Calculated properties

According to HSEsol, a (100) film of YZnGa3 (about 8 Å thick, with Al for the outermost Ga) (remark: doubtful) has a DOS within ~0.2 eV of E_F of 0.257 states/eV per atom.

According to r2SCAN+D3(BJ)-ATM, Ru4SeCl9Br2 in Pmm2, #25 (long dopant–dopant distance) has a DOS within ~0.4 eV of E_F of 0.620 states/eV per atom.

At the HSE06+D3(BJ) level, P substituting for S (site 2 of 5) in Sn2Pt2S5Se3 in Pm, #6 (on 1 of 10 sublattice sites) (remark: doubtful: the cell isn't fully relaxed) shows a substitution energy E_sub of 1.80 eV.

At the RS-DDH level, P substituting for O (site 1 of 3) in USeO5 in P2_1/m, #11 (on 1 of 20 sublattice sites) shows a calculated maximum bandgap in the neighbourhood of the Fermi energy of 2.455 eV, a calculated occupied-unoccupied gap of 2.455 eV, a net spin magnetic moment per cell of 1 μ_B and a largest atomic spin magnetic moment of 0.358 μ_B.

According to r2SCAN, I substituting for S (site 4 of 4) in TaPt3S4Se4 in P3m1 (1 in 12) has a DOS within ~0.4 eV of E_F of 0.200 states/eV per atom.

At the PBEsol level, the Au4In2SnSb(100) surface in I4/mmm, #139 (14.0 Å thick) (remark: doubtful) shows a specific surface energy of 0.55 J/m².

According to HSE06, a neutral Sn-on-Ni antisite defect in NiSn2 in Fm-3m, #225 (cell size N_atoms = 24) (remark: doubtful) has a DOS within ~0.4 eV of E_F of 0.401 states/eV per atom.

According to SevenNet-0 (machine-learned potential), Ti3Co2RuSi3 in Amm2 has a bulk modulus K of 186 GPa.

According to r2SCAN, the RhCu4Zn5(101) surface in P4/mmm, #123 (8.7 Å thick) has an average nearest-neighbor distance of 2.485 Å, an extent of the slab's atomic coordinates along the surface normal of 8.042 Å and a separation of the closest pair of atoms of 2.412 Å.

According to HSE06, Bi substituting for Ru in Ru2Al3 in I4/mmm, #139 (on 1 of 10 sublattice sites) (remark: doubtful: the average over energy may be far from the value at the Fermi level itself, and can even change the other way) has a DOS within ~0.4 eV of E_F of 0.226 states/eV per atom.

According to PBEsol+SOC, Cl substituting for Ge in pyrite-type GeN2 (on 1 of 8 sublattice sites) (remark: doubtful: the moment doesn't fit the electron count, so bands are partly filled on this k-mesh) has a net spin magnetic moment per cell of 0.784 μ_B, a largest atomic spin magnetic moment of 0.244 μ_B and a largest orbital moment magnitude on any atom of 0.016 μ_B.

At the PBEsol level, Zr substituting for Sc (14-fold site) in Sc5Ge3 in Fmmm, #69 (on 1 of 20 sublattice sites) shows a DOS within ~0.4 eV of E_F of 1.071 states/eV per atom.

At the r2SCAN+D3(BJ)-ATM level, a neutral Cu monovacancy in Rh3CuAl4 in Pmmm, #47 (cell size N_atoms = 32) shows a DOS within ~0.4 eV of E_F of 0.347 states/eV per atom.

According to r2SCAN+SOC, Al substituting for Mg (next to 2 Ag, 1 Au, 5 La and 4 Mg) in Mg4La2AuAg in Amm2, #38 (on 1 of 16 sublattice sites) (remark: doubtful: it includes the strain energy of another functional's geometry) has a substitution energy E_sub of -0.17 eV.

According to PBEsol+DMFT, a neutral Nb vacancy in NbVFe2 in P4/mmm (32-atom cell) has a maximum long-time d-shell magnetic moment in the paramagnetic phase of 0.973 μ_B and a largest instantaneous d-electron local moment of 1.970 μ_B.

According to HSE06, Ca2PtAu in P2_1/m, #11 has a DOS within ~0.2 eV of E_F of 0.276 states/eV per atom.

At the r2SCAN level, Sn4Ge3 in P1, #1 shows a DOS within ~0.4 eV of E_F of 0.082 states/eV per atom.

At the N12 level, Ga substituting for Zn in ScCo2ZnGe2 in P-3m1, #164 (on 1 of 6 sublattice sites) shows a DOS within ~0.4 eV of E_F of 0.675 states/eV per atom.

At the r2SCAN level, Si substituting for Sn in In7Sn2 in P-31m, #162 (on 1 of 6 sublattice sites) shows a cell parameter a of 5.739 Å, a lattice parameter c of 8.304 Å, an avg. dopant–NN distance (12 neighbors) of 3.270 Å and a ΔV/V (per-atom volumes) of -1.151 %.

At the SevenNet-0 (machine-learned potential) level, LaIrAl2 in Cmcm shows a volume per atom of 20.7 A^3/atom.

At the PBEsol+SOC level, the (001) surface of CeGaO3 in Pnma (5.4 Å film) shows a vacuum work function of 2.46 eV.

According to r2SCAN+rVV10, the (10-10) surface of Mg3Rh2NiIn3 in P-62m (6.5 Å film) has a vacuum work function of 4.20 eV.

According to WC, the KAsF6(11-20) surface in R-3m, #166 (7.5 Å thick) has an ionization potential (IP) of 9.50 eV.

According to HSE06+D3, a nanosheet of ScInS3 in P2_1/m, #11 (1 ML) has an ionization potential (IP) of 7.11 eV.